Simulation summary

[DFT-LDA] rutile TiO₂ with 2 Al_Ti and 2 Li_i per 8-f.u. cell, lowest in energy of the configurations sampled, zero-stress C2 structure, undistorted rutile axes a ≤ b, monodomain at 0 K with strain held fixed (remark: the same calculation in r2SCAN+rVV10 missed its lab check; undoped rutile TiO2 comes out much too soft): permittivity between fields of ±1 MV/cm (along c) = 60.7, polarization induced by 1 MV/cm (along c, in the stiffer sense) = 5.19 μC/cm², energy density stored at 1 MV/cm (along c, in the stiffer sense) = 2.56 J/cm³, polarization induced by 1 MV/cm (along c, in the softer sense) = 5.38 μC/cm², energy density stored at 1 MV/cm (along c, in the softer sense) = 2.69 J/cm³
[r2SCAN meta-GGA] fluorine incorporated in place of oxygen in an amorphous oxide of In, Ga and Zn in the atomic ratio 2:1:1, charge -1, as a fluoride ion, with two electrons trapped near it, with F bonded to Ga at 1.93 Å, Ga at 1.94 Å, Zn at 2.41 Å (remark: a learned potential made the glass): highest harmonic wavenumber of the defect's atoms, with the host held = 447 cm-1, Bader charge of that F = -0.80 e
[ωB97M-V//ωB97X-D3(BJ)] the gas-phase dissociation InH2F⁻ → InHF⁻ + H (remark: not checked against measurements): dissociation energy at 0 K = 1.82 eV
[r2SCAN+rVV10] Si₀.₅Ge₀.₅(100)-(2×1), with one Cl on each dimer atom, etch step (*Ge)(*GeCl)(*Si)SiCl + H(g) → (*Ge)(*Si)SiHCl + *GeCl• (H• breaking the Si-Ge dimer bond, from the Si side), lateral cell area of 1.22 nm² (remark: one random arrangement of the alloy): zero-point correction to the reaction energy (from the separated reactants to the product) = 0.20 eV